GGA-PBEsol run on (101) surface of α-cristobalite SiO2 with 4.9 Q³ silanols/nm², band of the rock of CH3 bonded to Si (mixed with the antisymmetric Si-C stretch of CH3 bonded to Si; the 3rd highest in wavenumber of 3 such; one mode per cell) at the reacting site after the step O-H* + SiMe3(OMe) → O-SiMe2(OMe)* + CH4, 1.6 nm² surface cell (remark: not checked against measurements; the product may have lower forms; less sure, as it couples to atoms that were held; rough, from few k-points) finished: integrated IR absorption intensity per cell, summed over both in-plane polarisations = 14 km/mol
r²SCAN+rVV10 run on Si(110) slab with H atoms on the remaining surface sites, band of the Si-H stretch of SiH bonded to Ge and two Si (one mode per cell) beside the reacting site before the step SiH3CH3(g) → SiH2CH3* + H* (at two bonded surface atoms (bare Ge and bare Ge)), 1.3 nm² surface cell (remark: not checked against measurements) finished: absolute IR intensity A per cell (E-field perpendicular to the surface) = 10 km/mol